First-principles data

- nitrogen substituting for oxygen near the interface of amorphous SiO$_2$ on amorphous InGaZnO$_4$, 1.3 Å into the a-InGaZnO$_4$ from interface 1: HISS (remark: one site in one model; includes a wider rearrangement of the stack; an unsure charge correction; its depth differs with its charge; the same calculation in HSE06 missed its lab check) (+3/+2) charge transition level above the VBM of amorphous InGaZnO$_4$ 2.38 eV